CuGaSi2P4 (space group I-42m) | r2SCAN+rVV10 | net moment 0.00 μB/atom
FeMn$_2$KS$_4$ (space group #13) | r²SCAN (remark: the magnetic order is undecided) | largest atomic moment 3.92 μB | magnetisation 0.00 T